{"compound": "a vacancy of O at the 180° domain wall on (010) in polar orthorhombic (Pca21) HfO2", "system": "with the tetragonal pattern kept and the polar layers in register, at -1% biaxial strain across the polar axis, charge +2, defect at (0.25, 0.75, 0.25) of the non-polar parent's cell, 3-fold O site, one defect per 53 Å² of wall", "method": "r2SCAN+rVV10", "remark": "not checked against measurements; the wall slides freely from some places; the wall is held partway through a step, so it depends on the defects' spacing; uncorrected for its images' field, which can attract the wall", "binding energy to the wall (positive if they attract) [eV]": 0.663}
{"compound": "substitutional La_Hf defect at the (110) 180° domain wall of Pca2_1 Hf0.5Zr0.5O2", "system": "with the tetragonal pattern reversed and the polar layers in register, cations ordered in planes that alternate along c, charge -1, defect at (0, 0, 0) of the non-polar parent's cell, one defect per 74 Å² of wall", "method": "r2SCAN on r2SCAN+rVV10 geometries", "remark": "not checked against measurements; the wall slides freely from some places; the wall is held partway through a step, so it depends on the defects' spacing; uncorrected for its images' field, which can attract the wall", "binding energy to the wall (positive if they attract) [eV]": 0.114}
{"compound": "In_Li defect at the (11-20) 180° domain wall in R3c LiNbO3", "system": "Y wall, defect charge +2 e, site (0.25, 0.25, 0.25) of the paraelectric rhombohedral parent cell, A_wall = 82 Å² per defect", "method": "r2SCAN on r2SCAN+rVV10 geometries", "remark": "not checked against measurements; uncorrected for its images' field, which can attract the wall", "binding energy to the wall (positive if they attract) [eV]": 0.006, "size of its energy difference between the two domains [eV]": 0.001}
{"compound": "vacancy of oxygen at the 180-degree domain wall on (010) in polar orthorhombic (Pca21) Hf0.5Zr0.5O2", "system": "with the tetragonal pattern kept and the polar layers in register, cations ordered in planes that alternate along c, at +1% biaxial strain across the polar axis, charge +2, defect at (0.25, 0.75, 0.25) of the non-polar parent's cell, 3-fold O site, one defect per 53 Å² of wall", "method": "LDA on r2SCAN+rVV10 geometries", "remark": "not checked against measurements; the periodic cell distorts the wall's potential step; the wall slides freely from some places; the wall is held partway through a step, so it depends on the defects' spacing; uncorrected for its images' field, which can attract the wall", "binding energy to the wall (positive if they attract) [eV]": 0.557}
{"compound": "Al in place of Zr paired with a vacancy of O at the 180° domain wall on (100) in polar orthorhombic (Pca21) ZrO2", "system": "with the tetragonal pattern reversed and the polar layers in register, charge +1, defect at (0, 0, 0) and (-0.25, -0.25, 0.25) of the non-polar parent's cell, 3-fold O site, one defect per 51 Å² of wall", "method": "LDA on r2SCAN+rVV10 geometries", "remark": "not checked against measurements; the wall slides freely from some places; uncorrected for its images' field, which can attract the wall", "binding energy to the wall (positive if they attract) [eV]": 0.668}
{"compound": "substitutional Mg on the Al site with a paired N vacancy at the 180° domain boundary on the (10-10) plane in wurtzite AlN", "system": "m-plane IDB*, defect in the +2 charge state at (0.333, 0.667, 0) + (0.333, 0.667, -0.5), nonpolar parent setting, areal density 1/(93 Å²)", "method": "r2SCAN on r2SCAN+rVV10 geometries", "remark": "not checked against measurements; uncorrected for its images' field, which can attract the wall", "binding energy to the wall (positive if they attract) [eV]": 0.465, "size of its energy difference between the two domains [eV]": 0.264}
{"compound": "Sr substituting for Pb at the 180° domain wall on (100) in tetragonal PbTiO3", "system": "biaxially clamped to SrTiO3 along a and b, defect charge state 0, located at (0, 0, 0) of the paraelectric parent cell, periodic wall area 65 Å² per defect", "method": "r2SCAN+rVV10", "remark": "not checked against measurements", "binding energy to the wall (positive if they attract) [eV]": 0.126, "size of its energy difference between the two domains [eV]": 0.001}
{"compound": "substitutional Sc_Hf defect at the (010) 180° domain wall of Pca2_1 Hf0.5Zr0.5O2", "system": "Pbca-like DW, reversed tetragonal mode, in-register polar layers, c-layered cations, q = -1, defect at nonpolar parent position (0, 0, 0), ADW = 53 Å² per defect", "method": "r2SCAN+rVV10", "remark": "not checked against measurements; uncorrected for its images' field, which can attract the wall", "binding energy to the wall (positive if they attract) [eV]": 0.019, "size of its energy difference between the two domains [eV]": 0.000}
{"compound": "(La_Zr, V_O) defect pair at the 180° domain wall parallel to (010) in the polar orthorhombic Pca2₁ phase of ZrO2", "system": "opposite sign of tetragonal distortion in the two domains, no polar-layer offset, local Pbca structure, defect of charge +1 at fractional coordinates (0, 0, 0) and (0.25, -0.25, 0.25) of the paraelectric parent, 3-coordinated oxygen site, wall area 54 Å² per defect", "method": "LDA on r2SCAN+rVV10 geometries", "remark": "not checked against measurements; the defect's form is only metastable; uncorrected for its images' field, which can attract the wall", "binding energy to the wall (positive if they attract) [eV]": 0.061, "size of its energy difference between the two domains [eV]": 0.001}
{"compound": "Y in place of Zr at the 180° domain wall on (010) in polar orthorhombic (Pca21) ZrO2", "system": "with the tetragonal pattern kept and the polar layers in register, charge -1, defect at (0, 0, 0) of the non-polar parent's cell, one defect per 54 Å² of wall", "method": "HSE06 on r2SCAN+rVV10 geometries", "remark": "not checked against measurements; uncorrected for its images' field, which can attract the wall", "binding energy to the wall (positive if they attract) [eV]": 0.147, "size of its energy difference between the two domains [eV]": 0.003}
{"compound": "Ga on the Zn site at the 180° domain boundary on the (10-10) plane in wurtzite ZnO", "system": "zigzag inversion domain wall IDB*, defect charge +1, one defect in every 101 Å² of wall plane", "method": "HSE06 on r2SCAN+rVV10 geometries", "remark": "not checked against measurements; uncorrected for its images' field, which can attract the wall", "binding energy to the wall (positive if they attract) [eV]": 0.088, "size of its energy difference between the two domains [eV]": 0.001}
{"compound": "substitutional Zr_Hf defect at the (010) 180° domain wall of Pca2_1 HfO2", "system": "Pbca-like wall, tetragonal mode reversed, polar layers in registry, charge state 0, defect at (0, 0, 0) in the nonpolar parent cell, one defect per 53 Å² of wall", "method": "HSE06 on r2SCAN+rVV10 geometries", "remark": "not checked against measurements", "binding energy to the wall (positive if they attract) [eV]": 0.000, "size of its energy difference between the two domains [eV]": 0.001}
{"compound": "substitutional N_O defect at the (100) 180° domain wall of Pca2_1 Hf0.5Zr0.5O2", "system": "with the tetragonal pattern reversed and the polar layers in register, cations ordered in planes that alternate along c, charge -1, defect at (0.25, 0.25, 0.25) of the non-polar parent's cell, 4-fold O site, one defect per 51 Å² of wall", "method": "HSE06 on r2SCAN+rVV10 geometries", "remark": "not checked against measurements; a lower state, in which the wall leaves or distant rows reverse, isn't counted; uncorrected for its images' field, which can attract the wall", "binding energy to the wall (positive if they attract) [eV]": -0.022}
{"compound": "Zr_Nb defect at the (11-20) 180° domain wall in R3c LiNbO3", "system": "Y wall, defect charge -1 e, site (0, 0, 0) of the paraelectric rhombohedral parent cell, A_wall = 82 Å² per defect", "method": "r2SCAN on r2SCAN+rVV10 geometries", "remark": "not checked against measurements; uncorrected for its images' field, which can attract the wall", "binding energy to the wall (positive if they attract) [eV]": 0.077, "size of its energy difference between the two domains [eV]": 0.001}
{"compound": "Sc in place of Al paired with a vacancy of N at the 180° domain wall on (10-10) in wurtzite AlN", "system": "the zigzag inversion boundary IDB*, charge +1, defect at (0.333, 0.667, 0) and (0.333, 0.667, 0.5) of the non-polar parent's cell, one defect per 93 Å² of wall", "method": "HSE06 on r2SCAN+rVV10 geometries", "remark": "not checked against measurements; uncorrected for its images' field, which can attract the wall", "binding energy to the wall (positive if they attract) [eV]": 0.235, "size of its energy difference between the two domains [eV]": 0.204}
{"compound": "(Y_Hf, V_O) defect pair at the 180° domain wall parallel to (100) in the polar orthorhombic Pca2₁ phase of HfO2", "system": "with the tetragonal pattern reversed and the polar layers in register, charge +1, defect at (0, 0, 0) and (0.25, -0.25, -0.25) of the non-polar parent's cell, 3-fold O site, one defect per 51 Å² of wall", "method": "r2SCAN+rVV10", "remark": "not checked against measurements; the defect changes its form as the wall passes; a layer can be half reversed, so the wall's places are only nominal; the wall slides freely from some places; the wall is held partway through a step, so it depends on the defects' spacing; uncorrected for its images' field, which can attract the wall", "binding energy to the wall (positive if they attract) [eV]": 0.961}